Simulation summary

At the r2SCAN+rVV10 level, the reaction GaCl3(g) → GaCl2* + Cl* (dissociative adsorption; GaCl2 goes to the In adatom and Cl to the N rest atom) at an adatom and the nearest rest atom (bare In and bare N) on clean InN(000-1) 2x2, In adatom model (1.30 nm² cell) shows a zero-point correction to the activation barrier (from the adsorbed state) of -0.04 eV, a zero-point correction to the transition-state energy (relative to the separated reactants) of -0.01 eV, a zero-point correction to the adsorption energy before reaction of 0.03 eV and a zero-point correction to the reaction energy (from the separated reactants to the product) of 0.02 eV. According to RPBE//rev-vdW-DF2, (CH3)2NNH2* → CH3N(CH2)NH2* + H* on acac-precovered Rh(111) (1.9 acac/nm²) (1.57 nm² cell, acac: acetylacetonate) (remark: the barrier may be too high, as the path starts above the reactants' lowest state; the clean surface's cell may differ in width) has an energy of the transition state less that on the clean surface, both relative to the gas of 0.36 eV. According to optB88-vdW//rev-vdW-DF2, the surface reaction SiH4_ad → SiH3_ad + H_ad on Si-terminated MoSi2(112) (tetragonal phase) in the presence of 16.9 coadsorbed F per nm² (1.24 nm² cell) (remark: the same calculation in rev-vdW-DF2 missed its lab check on clean surfaces' barriers; the surface itself rearranges; the layer rearranges into a higher form than its reference, and a lower one may exist; the layer has a lower arrangement that the search missed; may include a further rebuilding of the surface) has a reverse activation barrier from the separately adsorbed products of 1.12 eV. According to r2SCAN + transition-state theory, V_O defect in amorphous In-W-Zn oxide, In/W/Zn = 3/1/2 (mean over sites) (remark: a learned potential made the glass; not checked against measurements) has a log10 of the lowest-barrier hop's rate per second (charge +2, the vacancy moves, at 100 °C) of 5.3, a log10 of the lowest-barrier hop's rate per second (charge +2, the vacancy moves, at 250 °C) of 7.5 and a log10 of the lowest-barrier hop's rate per second (charge +2, the vacancy moves, at 400 °C) of 8.8. At the RPBE//rev-vdW-DF2 level, *Ta(NH)I3 → *Ta(HI)NI2 on ε-TaN(10-11) (N-terminated) (remark: a pose with a barely broken bond is lower; the path's real top is probably higher; only an estimate, as no saddle converged) shows an activation barrier from the adsorbed reactant of 0.95 eV. At the RPBE//r2SCAN+rVV10 level, the removal of one surface atom as H2O(g) on TiO2-ended tetragonal SrTiO3(001) after HF adsorption at 7.4 per nm² on the bare surface (1.21 nm² cell) (remark: not checked against measurements; a rebuilt layer, which a real surface needn't reach; an upper bound) shows a removal energy (at the easiest site found, with any ligands taken from the surface) of 0.42 eV. At the RPBE on r2SCAN geometries level, Co on Si's site in Pd2Si (space group P-62m) (the lowest of the inequivalent sites, rich limits set by the pure elements or spontaneous vacancies, ignoring other compounds) (remark: not checked against measurements) shows a solution energy (Pd-rich, Co from bulk Co) of 0.25 eV and a solution energy (Si-rich, Co from bulk Co) of 2.24 eV. According to HSE06 on r2SCAN geometries, cubic BN (F-43m) with Si/(Si+N) = 6.25% (5.3×10²¹ cm⁻³) (periodic array of neutral dopants, at the undoped r2SCAN lattice, site symmetry -43m, no spin-orbit coupling) (remark: not checked against measurements; another form is close in energy, and other methods may prefer it; its carriers are neither clearly free nor bound; the valence band edge is ill-defined) has a shift on doping of the lowest level into which the valence band edge splits (majority spin) of -0.813 eV, a spectral weight of the lowest level into which the valence band edge splits (majority spin) of 57 %, a shift on doping of the second-lowest level into which the valence band edge splits (majority spin) of 1.902 eV and a spectral weight of the second-lowest level into which the valence band edge splits (majority spin) of 37 %.